MoC (P-6m2), Au migration by the vacancy mechanism, on Mo's site, paired with a vacancy of Mo
functional: PBEsol on r²SCAN geometries
remark: not checked against measurements
solute-vacancy binding energy (positive if they attract): 1.06 eV

rhodium silicide (#62), vacancy-mediated silver diffusion, replacing rhodium, paired with a rhodium vacancy, b the shortest and c the longest axis
functional: optB86b-vdW on r²SCAN geometries
remark: not checked against measurements
solute-vacancy binding energy (positive if they attract): 0.36 eV

MoP (P-6m2), Ta migration by the vacancy mechanism, on Mo's site, paired with a vacancy of Mo
functional: RPBE on r²SCAN geometries
remark: not checked against measurements; a structure wasn't relaxed in its final electronic state
solute-vacancy binding energy (positive if they attract): 0.08 eV

trinickel silicide (#221), vacancy-mediated gold diffusion, replacing nickel, with a nickel-site vacancy as its partner
functional: PBEsol on r²SCAN geometries
remark: not checked against measurements
solute-vacancy binding energy (positive if they attract): 0.38 eV